compound, space group, case, functional, remark, result
monoclinic ordered In0.125Ga0.875N, Cm, "Ga/In site exchange, charge: 0", r²SCAN, -, energy to exchange two nearby atoms -0.40 eV
CdZn2S3, Cc, "neutral Cd vacancy, Cd-rich", r²SCAN, -, defect formation energy 4.23 eV
tetragonal ordered Mg0.2Cd0.8S, I-4, H(i), r2SCAN+rVV10 with HSE06 band edges, -, transition level above valence band (+1/-1) 2.07 eV; transition level below conduction band (+1/-1) 0.51 eV
ZrO2, P42/nmc, K on Zr's site, r2SCAN with HSE06 band edges, further charges may be stable, unpaired electrons (charge -1) 0.00; unpaired electrons (charge -2) 1; unpaired electrons (charge -3) 0.00
cubic VFeSb, -, "(111)-oriented surface, V termination above Fe", r²SCAN, -, work function 4.05 eV
rhombohedral K3(CO3)F, R-3c, Vac(O), HSE06, further charges may be stable, transition level above valence band (+2/+1) 0.96 eV; transition level below conduction band (+2/+1) 4.92 eV; transition level above valence band (+1/0) 2.39 eV; transition level below conduction band (+1/0) 3.49 eV
monoclinic Ge5Se6, C2/m, "(001)-oriented surface, a half layer of Ge termination above 3 Se", r²SCAN, -, tensile surface stress averaged over directions 0.5 N/m
hexagonal Na2OsO4, P-62m, "(10-10)-oriented surface, O termination above O and NaOs, from the bulk band edges", HSE06, -, ionization potential 6.69 eV
Ag2AlBSe4, I-4, "Si on B's site, in the growth that favours it most", r2SCAN with HSE06 band edges, -, formation energy with Fermi level at valence band top (charge +1) -0.01 eV; formation energy with Fermi level at valence band top (charge -1) 3.86 eV; formation energy with Fermi level at valence band top (charge -2) 6.57 eV; formation energy with Fermi level at valence band top (charge -3) 9.47 eV
orthorhombic Ca2Pd2Si, Fdd2, "(010)-oriented surface, a half layer of Si termination above Ca", r²SCAN, -, work function 3.13 eV
monoclinic AgMg2InSe4, Cm, "(110)-oriented surface, Se termination above Mg, from the bulk band edges", HSE06, -, ionization potential 5.41 eV
orthorhombic MgGeN2, -, Fe(Mg), r2SCAN with HSE06 band edges, -, transition level above valence band (+1/0) 2.26 eV; transition level below conduction band (+1/0) 1.88 eV
4H-SiC, -, Al(Si)–P(Si), HSE06, shallow levels aren't counted, only stable charge 0 e
CaMg2Au, Cmcm, dilute Zn solute, r²SCAN, it replaces Au, heat of solution at saturation -0.02 eV; change of volume -0.9 Å³ per solute atom
monoclinic Ge3Se4, C2/m, -, r²SCAN, -, volume 23.0 Å³ per atom
monoclinic InGaZnO4, P2/m, "Al(Zn)–Vac(Ga), ordered alloy phase", PBE0, Al_Zn–v_Ga(-2) can rearrange into a lower defect; Al_Zn–v_Ga can rearrange into a lower defect, metastable transition level above valence band (-1/-2) 1.78 eV
cubic Ru2TiGe, Fm-3m, "(111)-oriented surface, a half layer of Ti termination above Ru", r²SCAN, -, surface energy 2.93 J/m²
orthorhombic CsTmZnTe3, Cmcm, Mg(Tm), r2SCAN+rVV10 with HSE06 band edges, further charges may be stable; 4f levels left out, transition level above valence band (0/-1) 0.26 eV; transition level below conduction band (0/-1) 1.83 eV
Ti2CN, P4/mmm, dilute Te solute, r²SCAN, it replaces N, heat of solution at saturation 6.93 eV; change of volume 22.7 Å³ per solute atom
orthorhombic CsEuBr3, Pnma, "(010)-oriented surface, CsBr termination above Br, from the bulk band edges", HSE06, -, ionization potential 4.23 eV
monoclinic BaPd(SO4)2, C2/m, Vac(Ba), r2SCAN with HSE06 band edges, further charges may be stable, zero phonon line (electron capture at charge -1) 1.08 eV; relaxation energy (electron capture at charge -1) 0.54 eV; mean phonon energy (electron capture at charge -1) 104 meV; lower bound on the Huang Rhys factor (electron capture at charge -1) 5.2; classical barrier to nonradiative capture (electron capture at charge -1) 0.13 eV
Cr2.25V0.75Ge, Pm-3n, randomly mixed alloy, r²SCAN, -, mixing energy -18.4 meV/atom; interaction parameter -0.131 eV per shared site; net spin moment 0.01 μB/atom; density 7.44 g/cm³; volume above Vegard's law -1.5 %
beta-GeS2, -, "F(S), 4e Wyckoff site, (x, y, z) = (0.22, 0.04, 0.38)", HSE06, further charges may be stable, transition level above valence band (+1/-1) 2.06 eV; transition level below conduction band (+1/-1) 1.41 eV
β-Ga2O3, -, Ca(Ga)–Vac(Ga), HSE06, Ca_Ga–v_Ga(0) can rearrange into a lower defect; Ca_Ga–v_Ga can rearrange into a lower defect; v_Ga can rearrange into a lower defect, binding energy (positive if they attract) (between neutral defects) 2.18 eV